Calculated properties

Calculations on B-substituted Si3Ge (P-4m2, 1.04% of Si atoms replaced, dopant density 3.8×10²⁰ cm⁻³) (ordered-alloy host, neutral dopant superlattice, 4 Si nearest neighbors, lattice fixed at the undoped r2SCAN value, -42m site, without SOC) with DFT (r2SCAN) (remark: not checked against measurements; another form is close in energy, and other methods may prefer it) yield an energy of the electron valley a fraction 0.33 from Γ toward Z, referenced to the CBM, undoped host of 0.189 eV and a Δ(E_valley − E_CBM) on doping for the conduction valley at fraction 0.33 from Γ toward Z of 0.018 eV.